DFT results

Within hybrid DFT (HSE06), an interstitial hydrogen atom in zincblende ZnS in F-43m (in the lowest-energy configuration along its migration path) (remark: not checked against measurements) is found to have a lowest of the three principal elastic dipole components, charge -1, Fermi level pinned to the VBM (positive = lattice dilation) of 0.5 eV, a middle principal elastic dipole moment at charge -1, Fermi level at VBM (sign convention: positive expands the crystal) of 1.9 eV and a largest eigenvalue of the defect force-dipole tensor at charge -1, with the Fermi level at the valence band edge (positive when the defect expands the lattice) of 2.9 eV.

atomic H adsorbed on fluorinated bixbyite In2O3(111), with 3.4 bridging F per nm² (θ = 0.56 nm⁻²) was studied in r²SCAN+rVV10 (remark: not checked against measurements; a self-trapped state could be lower; the gap nearly closes, so it's sensitive to the cell and method), where its adsorption energy E_ads (negative = exothermic) equals -3.00 eV and its adsorption energy relative to ½ H2 equals -0.66 eV.

Within RPBE//rev-vdW-DF2, the reaction CH2CH* → CH2* + CH* on Ru/Si-terminated CsCl-type RuSi(110) (remark: not checked against measurements) is found to have an energy of reaction with all species adsorbed separately of 1.07 eV.

Within PBE0-D3(BJ), gaseous GeMe4 is found to have a dipole moment of the molecule, μ of 0.00 D, a HOMO level of -8.04 eV, a calculated HOMO–LUMO gap of 7.77 eV, a zero-point vibrational energy of 383.7 kJ/mol, a S⦵(298 K) of 376 J/(mol K) and a harmonic wavenumber of the most intense infrared absorption of 839 cm^-1.

Substitutional sodium on the aluminum site in cubic ordered In0.75Al0.25As in P-43m (chemically ordered alloy) was studied in r²SCAN+rVV10 (remark: the spin is unsure), where its number of unpaired electrons per defect of charge 0 equals 2, its number of unpaired electrons per defect of charge -1 equals 1, its number of unpaired electrons per defect of charge -2 equals 0.0 and its local magnetic moment on the Na atom in charge state 0, within its PAW sphere equals 0.02 μB.

Interstitial N in Al3Sc in Pm-3m (under 1 bar each of NH3 and H2, if no compound forms) was studied in RPBE on rescaled r²SCAN geometries (remark: not checked against measurements; beyond the dilute limit, so only a formal value), where its base-10 logarithm of the solid solubility of nitrogen at 400 °C in atoms per matrix atom equals -1.7 and its base-10 logarithm of the solid solubility of nitrogen at 800 °C in atoms per matrix atom equals -0.4.

Substitutional carbon on the oxygen site next to substitutional tin on the silicon site in alpha-quartz SiO2 (charge +1, spin 1/2, about C1 symmetry, nucleus: Sn with 2 O at 1.97 to 2.30 Å, part of the defect, 3.03 Å from the atom with the most spin) was studied in PBEsol on HSE06 geometries (remark: this charge is never the stable one), where its spin density integrated over the atom's Voronoi cell equals 0.032 electrons.

a freestanding (101)-oriented Hf0.5Zr0.5O2 thin film 8 cation layers thick, cut from the ferroelectric orthorhombic Pca2_1 phase (polar axis c, Hf and Zr in alternate planes, with 1 × (O²⁻ added on the positive face and O²⁻ taken off on the negative face) per 37 Å² cell) was studied in r²SCAN+rVV10 (remark: not checked against measurements; it may have no barrier to the lower form; only metastable), where its cation-plane spacing d(7–8), numbered inwards from the face at the positive end of the polarisation equals 1.702 angstrom.

Within optB88-vdW//r²SCAN+rVV10, the reaction MoO2Br2 → MoOBr2* + O* on clean Co(0001) surface (0.84 nm² supercell) (remark: not checked against measurements) is found to have a ΔEr for forming the adsorbed products from the non-interacting reactants, with the surface annealed of -2.06 eV.

the gas-phase ion-pair formation e⁻ + MoOCl(OMe) → MoCl(OMe)⁺ + O⁻ + e⁻ was studied in PBE0-D3(BJ)//ωB97X-D3(BJ) (remark: not checked against measurements), where its thermodynamic energy threshold E_thr at 0 K equals 12.55 eV.

wurtzite ZnO doped with 8.33% Ca on the cation sites ((0001) film, εxx = εyy = -2%, single SQS cell (Zn44Ca4O48)) was studied in r²SCAN+rVV10, where its effective coordination number of Zn equals 4.0, its mean bond length around Zn equals 1.959 angstrom, its effective coordination number of Ca equals 4.0, its mean bond length around Ca equals 2.183 angstrom, its effective coordination number of O equals 3.9 and its mean bond length around O equals 1.968 angstrom.

Within DFT (r2SCAN), an O atom (bonded to 1 In and 3 Zn; 3.37 Å from the defect) at interstitial H (charge -1; as H on metal; nearest metals Zn at 1.7 Å, Zn at 1.7 Å, Zn at 2.9 Å, In at 2.9 Å and Zn at 3.1 Å) in a-In-Zn-O (cation ratio In:Zn = 1:3) (remark: such values missed their lab check; a learned potential made the glass; usually not the lowest form at this charge) is found to have a ¹⁷O quadrupolar coupling constant C_Q of 1.95 MHz and a quadrupolar asymmetry parameter ηQ of 0.44.

the chlorine-on-oxygen substitutional defect in InGaZnO4 (amorphous, low density, 4.75 g/cm³) (charge +1, as a chloride ion, with Cl bonded to Ga at 2.33 Å, Zn at 2.41 Å, In at 2.68 Å, In at 2.86 Å) was studied in DFT (r2SCAN) (remark: a learned potential made the glass), where its harmonic frequency of the defect's highest localized mode with the host clamped equals 264 cm^-1 and its Bader partial charge on that chlorine equals -0.67 e.

the reaction CHNC* → CH* + CN* on Co/Si-terminated CoSi(100) was studied in rev-vdW-DF2 (remark: this method missed its lab check), where its activation energy (Ea) relative to the adsorbed reactant state equals 0.98 eV.

Within DFT (PBEsol), a superlattice built from repeated rutile TiO2/HfO2 (100) bilayers (period of 3 + 3 cation planes, relaxed to zero stress, P2, referred to the parent rutile axes) (remark: not checked against measurements; the cell is polar, so this may be a frozen ferroelectric's response; undoped rutile TiO2 comes out much too soft) is found to have an ionic polarization calculated from formal charges of 21.6 μC/cm².

Zn on Al's site next to a vacancy of Al in Al in Fm-3m (in the lowest form on its migration path) was studied in RPBE (remark: a rival form or path lies close; the same calculation in PBEsol missed its lab check), where its V_rel equals -5.5 Å³.